{"compound": "Pmc21 MgZnO₂ doped with 2.6×10^21 cm^-3 Ce on Zn sites (12.5% substitution)", "system": "ordered alloy supercell, periodic charge-neutral doping, pristine r2SCAN lattice constants, SOC not included", "method": "TASK on r²SCAN geometries", "remark": "not checked against measurements; its carriers are neither clearly free nor bound", "mean energy of the second-lowest majority-spin Ce f level in the conduction band (above the valence band edge) [eV]": 5.89, "bottom of the second-lowest majority-spin Ce f level in the conduction band (above the valence band edge) [eV]": 5.49, "top of the second-lowest majority-spin Ce f level in the conduction band (above the valence band edge) [eV]": 7.17, "filling of the second-lowest majority-spin Ce f level in the conduction band [%]": 0.0, "share on Ce of the second-lowest majority-spin Ce f level in the conduction band [%]": 90}